First-principles data

optB88-vdW predicts that B2 AlY has an elastic tensor component C44 of 60.93 GPa and a ν (Hill average) of 0.282.